At the DD-PBE0 on HSE06 geometries level, interstitial Fe in diamond cubic Si in Fd-3m (charge 0, spin 1, about Td symmetry, nucleus: Si with 4 Si at 2.35 to 2.36 Å, 4.72 Å from the atom with the most spin, mean of 4 alike) (remark: the isotropic part lacks core polarization) shows a ²⁹Si Fermi contact term of 0.94 MHz and an anisotropic ²⁹Si hyperfine constant b (A∥ = a + 2b) of -0.20 MHz.